cristobalite-type boron arsenate; HSE06; calculated band gap 6.86 eV
trigonal K2Na3B3 (potassium sodium boride) (No. 164); r²SCAN; volume 35.4 Å³/atom
GaSi3 (C2/m); r²SCAN; volume 20.2 Å³/atom
tetragonal CdTeO2F2 (No. 109), (110) surface plane; r²SCAN (remark: perhaps lowered by a distortion); surface energy 0.38 J/m2
orthorhombic Y2ZnRuO6 (yttrium zinc ruthenium oxide) (No. 73); r²SCAN; density 5.69 g/cm³; energy above competing phases 163 meV/atom; cohesive energy 5.80 eV/atom
BeO (Pnma); r²SCAN; magnetic moment 0.00 μB/atom
monoclinic intermetallic CrCu11 (No. 13); r²SCAN; bulk modulus 153 GPa
Sr2CrOsO6 (P21/m); r2SCAN+U with spin-orbit coupling; canting angle 0.10 °; weak moment per magnetic atom 0.005 μB
Co2In2Si3 (P-3m1); r²SCAN; formation energy -0.27 eV/atom
hexagonal Ba3RhSe5 (barium rhodium selenide) (No. 193); r²SCAN; formation energy -1.46 eV/atom
AgMnSbO4F2 (P21/c); r2SCAN+U+rVV10; formation energy -1.72 eV/atom
calcium metaborate-I, (001) surface plane; r²SCAN; surface energy 0.44 J/m2